Simulation summary

cubic BAs(110) surface, film thickness 6.8 Å by PBE+D3(BJ) => electron affinity 4.80 eV
ordered Sc$_{0.8}$In$_{0.2}$N(110) surface (I4/mmm, tetragonal), film thickness 4.6 Å by GGA-PBE => electron affinity 2.73 eV
GeO$_2$(110) surface (C222$_1$, orthorhombic), film thickness 4.4 Å by PBE+D3(BJ) => electron affinity 4.78 eV
SiO2, (001) film, about 8 Å thick, with Ge for the outermost Si by GGA-PBE => electron affinity 5.16 eV
α-LiGaO$_2$(11$\bar{2}$0) surface, film thickness 7.3 Å by GGA-PBEsol => electron affinity 3.38 eV
Ga$_6$Te$_2$SSe$_3$, 2D sheet by r²SCAN+D3(BJ) (remark: doubtful) => electron affinity 3.39 eV
SiS$_2$ (P2$_1$/c, monoclinic), 2D sheet, layer count 1 by SCAN => electron affinity 3.11 eV
KAlF$_4$(100) surface (I$\bar{4}$m2, tetragonal), film thickness 11.0 Å by LDA => electron affinity 3.25 eV